formula	space group	method	result
Ti(SO3)2	P21/c	r²SCAN+U	electron DOS effective mass 3.5 mₑ; effective density of states for electrons at T = 300 K 1.7e+20 cm⁻³; energy distance from the lowest conduction band to the next 0.00 eV; hole effective mass m_h* 1.6 mₑ; valence band DOS mass 1.8 mₑ; effective valence band density of states (300 K) 5.9e+19 cm⁻³
FrLaMnSe₃	#63	r²SCAN+rVV10	electron DOS effective mass 3.0 mₑ; effective density of states for electrons at T = 300 K 1.3e+20 cm⁻³; energy separation to the next conduction band of the same spin 0.08 eV; hole effective mass m_h* 3.1 mₑ; valence band DOS mass 4.8 mₑ; effective valence band density of states (300 K) 2.6e+20 cm⁻³